crystal, space group, theory, volume [Å³/atom]
Heusler MgNi2In, -, GGA-PBEsol, 14.2
Th2NbB6C3, "P6/mmm, No. 191", GGA-PBEsol, 10.8